* Rb3Sr2USe6 (C2/m): HSE calculated energy band gap 2.30 eV
* Ba₆OSb₃ (No. 36): HSE calculated energy band gap 0.00 eV
* C32H30Si2 (P-1): HSE calculated energy band gap 0.91 eV
* MoSSe₉Ta₄ (No. 160): HSE calculated energy band gap 0.00 eV
* AlNbV (No. 74): r²SCAN calculated energy band gap 0.00 eV
* Cs3BiV2O8 (P-3m1): HSE calculated energy band gap 4.73 eV
* Tb(SO₄)F·H₂O (No. 14): HSE (remark: 4f levels left out) calculated energy band gap 8.06 eV
* Br₃NdSm (No. 12): r2SCAN+rVV10 (remark: 4f levels left out) calculated energy band gap 0.64 eV